{"formula": "clean β-Si3N4(0001) slab", "case": "surface Si atom (bonded to 3 N, and to C of the adsorbate; 0.3 Å below the adsorbate-free surface's top heavy atom) beside reacted hexafluoroacetylacetone (enol) (split into C5HF6O2 (on N and Si) and H (on N)), surface coverage 0.67 nm⁻²", "xc": "r²SCAN+rVV10", "remark": "the surface is metastable, as it has a lower form; other products may be lower", "shortest Si–N bond length [Å]": 1.72, "longest Si–N bond length [Å]": 1.78, "interatomic distance of the Si-C bond (substrate to adsorbate) [Å]": 1.90}